DFT results

| Crystal | Symmetry | Case | Method | Result | expt. |
|---|---|---|---|---|---|
| ZnSiO3 | Cmme | - | r²SCAN | density 3.37 g/cm³; energy above competing phases 45 meV/atom; cohesive energy 5.38 eV/atom | ZnSiO3 (amorphous): density 3.86 g/cm³ (glass) |
| cesium ruthenium selenide CsRuSe₂ | C2/m | - | r²SCAN | density 5.05 g/cm³; energy above competing phases 44 meV/atom; cohesive energy 3.74 eV/atom | - |
| TlCrBrCl₂ | Cmcm | - | r²SCAN | density 4.90 g/cm³; energy above competing phases -1 meV/atom; cohesive energy 3.13 eV/atom | - |
| scandium chromium vanadium oxide ScCrVO₇ | R3 | - | PBE+U | density 2.20 g/cm³ | - |
| cobalt tantalum nitride CoTaN₂ | P6₃/mmc | - | r²SCAN | density 11.14 g/cm³; cohesive energy 6.16 eV/atom; states at Fermi level 0.207 per eV per atom | - |
| zirconium indium boride Zr₃InB | Pm3̄m | - | r²SCAN | density 6.56 g/cm³; energy above competing phases 35 meV/atom; cohesive energy 5.64 eV/atom; states at Fermi level 0.55 per eV per atom | - |
| intermetallic Nb₇Rh₆ | R3̄m | - | r²SCAN | density 10.04 g/cm³; energy above competing phases 17 meV/atom; cohesive energy 6.39 eV/atom; states at Fermi level 0.88 per eV per atom | - |
| beryllium tantalum nitride BeTaN₂ | P6₃mc | - | r²SCAN | density 9.53 g/cm³; cohesive energy 6.44 eV/atom; states at Fermi level 0.44 per eV per atom | - |
| manganese trihydroxide | Cc | - | r2SCAN+rVV10 | density 3.29 g/cm³; states at Fermi level 0.034 per eV per atom | - |
| CsTlO2 | R-3m | - | r2SCAN+rVV10 | density 8.52 g/cm³; energy above competing phases 5 meV/atom; cohesive energy 3.35 eV/atom | - |
| lanthanum cobalt germanide LaCo₂Ge₂ | I4/mmm | - | r²SCAN | density 7.70 g/cm³; energy above competing phases -13 meV/atom; cohesive energy 4.77 eV/atom; states at Fermi level 0.64 per eV per atom | - |
| Li2CrN2 | Pna21 | - | r²SCAN | density 3.16 g/cm³; cohesive energy 3.93 eV/atom; states at Fermi level 0.09 per eV per atom | - |
| intermetallic La₅Pt₂Sn | I4/mcm | without spin polarization | GGA-PBE | density 8.34 g/cm³; cohesive energy 5.27 eV/atom; states at Fermi level 0.94 per eV per atom | - |
| Ag₂YTe₂I | R3m | - | r²SCAN | density 5.76 g/cm³; energy above competing phases 67 meV/atom; cohesive energy 3.43 eV/atom | - |
| Ca2PdSn | Fm-3m | - | GGA-PBE | density 5.01 g/cm³; cohesive energy 3.28 eV/atom; states at Fermi level 0.59 per eV per atom | - |
| titanium boride Ti₃B₄ | Immm | - | r²SCAN | density 4.58 g/cm³; energy above competing phases -5 meV/atom; cohesive energy 6.54 eV/atom; states at Fermi level 0.30 per eV per atom | density 4.558 g/cm³ (X-ray density) |
| rubidium nickel chloride Rb₂NiCl₆ | P3̄m1 | - | r2SCAN+rVV10 | density 3.23 g/cm³; energy above competing phases 50 meV/atom; cohesive energy 3.05 eV/atom | - |
| calcium yttrium telluride CaY₂Te₄ | P3̄m1 | without spin polarization | r2SCAN+rVV10 | density 5.08 g/cm³; cohesive energy 4.69 eV/atom | - |
| rubidium cobalt oxide RbCoO₂ | Pna2₁ | - | r2SCAN+U | density 4.43 g/cm³; energy above competing phases 7 meV/atom | RbCoO2 (orthorhombic, Pbca): density 4.46 g/cm³ (powder, directly measured, not X-ray density) |
| W2Fe5Al3 | R-3m | - | r²SCAN | density 9.41 g/cm³; cohesive energy 5.10 eV/atom; states at Fermi level 0.44 per eV per atom | - |
| intermetallic Li₅Mo₃Ir₇ | P3m1 | - | GGA-PBE | density 12.86 g/cm³; energy above competing phases 108 meV/atom; cohesive energy 5.38 eV/atom; states at Fermi level 0.85 per eV per atom | - |
| hafnium zirconium antimonide HfZr₄Sb₄ | P6̄c2 | - | r2SCAN+rVV10 | density 8.68 g/cm³; energy above competing phases 53 meV/atom; cohesive energy 5.40 eV/atom; states at Fermi level 0.67 per eV per atom | - |
| intermetallic Sc₂MnCo₃ | R3̄m | - | r²SCAN | density 6.18 g/cm³; cohesive energy 4.52 eV/atom; states at Fermi level 0.68 per eV per atom | - |
| niobium technetium silicide Nb₅TcSi₂ | I4/mcm | - | r²SCAN | density 7.72 g/cm³; energy above competing phases 203 meV/atom; cohesive energy 6.36 eV/atom; states at Fermi level 0.64 per eV per atom | - |